Simulation summary

According to LDA, the tantalum pentoxide(110) surface (Cmmm, #65) (slab thickness = 7.3 Å) has a surface energy γ of 0.82 J m-2.
At the GGA-PBE level, the bct indium(001) surface (slab thickness = 18.3 Å) shows an average nearest-neighbour interatomic distance of 3.363 angstrom, a film thickness (nucleus to nucleus) of 16.22 angstrom and a shortest interatomic distance of 3.355 angstrom.